formula  space group  method  remark  cell volume per atom [A^3/atom]
AgAuSe  P6_3/mmc  DFT (r2SCAN)  doubtful: it relaxed to a cell whose proportions differ from the given one's by over 8%  20.5